Q: What does HSE06 hybrid DFT give for orthorhombic perovskite NaCoF<sub>3</sub>?
A: The calculated energy band gap is 5.08 eV.

Task: estimate the r2SCAN with spin–orbit coupling result for AgTiO(PO<sub>4</sub>) [C2/c, monoclinic].
Answer: SOC-induced valence-band spin splitting 0.00 meV, valence-band spin-splitting strength α<sub>v</sub> 0.00 eV Å, conduction-band spin splitting Δ<sub>c</sub> 0.00 meV and spin-splitting coefficient α<sub>CB</sub> 0.00 eV Å